First-principles data

DFT-r2SCAN gives Ba1 Ir2 O6 [P6$_{3}$/mcm] a bulk modulus B of 97 GPa.
DFT-PBEsol predicts that Mn2 Sc1 W1 [Fm$\bar{3}$m] has a highest magnetic moment on any atom of 0.41 Bohr magnetons, a net magnetization of 0.13 T, a Fermi-level spin polarization magnitude of 38 % and a lowest energy among non-FM spin configurations, referenced to FM of 5 meV per magnetic atom.
DFT-r2SCAN gives F1 Mg1 Na1 S1 (010) [Pnma] a surface energy σ of 0.40 J m-2.
DFT-r2SCAN gives Al3 Ba4 F1 N2 O17 Si1 Sr4 Y4 [Pm] a volume of 14.1 Å³/atom.
PET-MAD, by classical dynamics predicts that Ca1 Nb2 O4 [Cmm2] (temperature: 1200) has a mean linear thermal expansion coefficient from 300 to 1200 K by molecular dynamics with a universal interatomic potential of 8.7 ppm/K.
HSE06 with spin-orbit coupling predicts that Ge9 Te2 [P$\bar{4}$m2] has a calculated bandgap energy of 0.00 eV.
DFT-r2SCAN predicts that Ti1 V2 W1 [Fm$\bar{3}$m] has a magnetization M of 0.69 μB/atom.
r2SCAN+rVV10 gives Ir2 Li1 V1 [Fm$\bar{3}$m] a volume of 12.6 Å³/atom.
DFT-r2SCAN predicts that NdZnAsO [P4/nmm] has a crystallographic density D$_{x}$ of 6.78 g/cm^3 and an energy above the lowest-energy combination of other phases of -92 meV/atom.
r2SCAN, against HSE06's band edges gives a Cu$_\text{i}$ center in Be3 N4 W1 [Pmn2$_{1}$] an energy separation between the deepest defect level and the nearest band edge of 1.04 eV.
DFT-HSE06 predicts that B2 Be1 N4 Si1 [Pc] has an enthalpy of formation of -1.20 eV atom⁻¹.
DFT-r2SCAN predicts that the (112) surface of TaGaAl2 [I4/mmm] has a surface energy σ of 1.67 J m-2.
r2SCAN+rVV10 gives lithium zirconium chloride (Li$_{2}$ZrCl$_{6}$) [P4$_{2}$/mnm] a magnetization M of 0.00 μB/atom.
DFT-r2SCAN gives Ca1 F4 O4 S1 Sr2 (110) [Pmma] a surface energy σ of 0.47 J m-2.
DFT-r2SCAN gives Cd1 O6 Pt3 [Cmmm] an enthalpy of formation of -0.84 eV atom⁻¹.
DFT-r2SCAN predicts that C5 Sc1 W3 Zr1 [Pmn2$_{1}$] has a magnetization M of 0.00 μB/atom.
DFT-r2SCAN gives Hf5 N6 Rb1 [P$\bar{6}$m2] a bulk modulus B of 189 GPa.
DFT-r2SCAN gives Fe1 Ni1 P1 (111) [P4/nmm] a vacuum work function of 4.79 eV.
DFT-r2SCAN gives Ca3 Cd1 Pb1 S5 [Cm] an enthalpy of formation of -1.73 eV atom⁻¹.
DFT-r2SCAN gives As1 Cd1 Nd1 O1 [P4/nmm] a volume of 20.1 Å³/atom.
DFT-r2SCAN predicts that Al1 La2 O6 Sc1 [P2$_{1}$/c] has a crystallographic density D$_{x}$ of 6.13 g/cm^3, an energy above the lowest-energy combination of other phases of 17 meV/atom and a cohesive energy per atom of 6.95 eV atom⁻¹.
DFT-r2SCAN gives Be1 Cs1 Sc1 Se3 [Cmcm] an enthalpy of formation of -1.58 eV atom⁻¹.
DFT-HSE06 gives NaGdPd14S16 [C2] a calculated bandgap energy of 0.29 eV.
DFT-r2SCAN predicts that Hf3 Mg3 N5 O3 Sc2 [P4/mmm] has an enthalpy of formation of -2.35 eV atom⁻¹.
DFT-r2SCAN gives Ga1 Ge1 Ir1 Ni1 Sr1 [P4/nmm] a crystallographic density D$_{x}$ of 8.78 g/cm^3, an energy above the lowest-energy combination of other phases of 31 meV/atom, a cohesive energy per atom of 4.62 eV atom⁻¹ and a DOS at the Fermi level of 0.50 per eV per atom.
DFT-r2SCAN predicts that Ag1 Bi10 La1 O28 Ta4 (110) [P1] (remark: perhaps lowered by a distortion) has a surface energy σ of 0.68 J m-2.
DFT-r2SCAN gives O6 Ra4 Ti1 [R$\bar{3}$c] a magnetization M of 0.00 μB/atom.
r2SCAN+rVV10 predicts that Cu2 Ra1 S4 Ti1 [P222$_{1}$] has a crystallographic density D$_{x}$ of 4.53 g/cm^3, an energy above the lowest-energy combination of other phases of -11 meV/atom and a cohesive energy per atom of 4.73 eV atom⁻¹.
DFT-r2SCAN gives Pd12 W1 [Im$\bar{3}$] an enthalpy of formation of -0.01 eV atom⁻¹.
DFT-r2SCAN gives Ni5 Pd1 Ta1 Te2 [C2/m] a bulk modulus B of 104 GPa.
r2SCAN+U gives Be1 Ca7 Mn8 O48 Te8 [P1] a volume of 12.1 Å³/atom.
the study of a defect (r2SCAN, against HSE06's band edges) gives a H$_\text{i}$ center in beryllium telluride (BeTe) [P6$_{3}$mc] an E$_{form}$ (mid-gap Fermi level, growth conditions favoring the defect) of 1.70 eV.